Simulation summary

[r2SCAN meta-GGA] amorphous-phase InGaZnO4, O atom (bonded to 1 In, 1 Ga and 2 Zn; to 1 In, 1 Ga and 1 Zn without the defect; 3.62 Å from the defect) at interstitial H (charge +1; as a hydroxyl; nearest metals Ga at 2.4 Å, Zn at 2.6 Å, Ga at 2.6 Å, Ga at 3.1 Å and Zn at 3.1 Å) (remark: not checked against measurements; a learned potential made the glass; without the cell's charged background, about 0.2 eV higher per unit of positive charge; with the core hole its sign may differ): initial-state contribution to the O 1s binding energy shift from the average over O atoms in the defect-free film = 0.61 eV, initial-state O 1s core-level binding energy shift relative to the same atom in the defect-free structure = 0.34 eV